LiLuSeTe (space group P3m1, trigonal) was studied in PET-MAD-S 1.6 (machine-learned potential), where its V/N equals 27.0 Å3/atom.

Within LDA, F6Rb3Rh (space group R-3, rhombohedral) is found to have a V/N of 17.2 Å3/atom.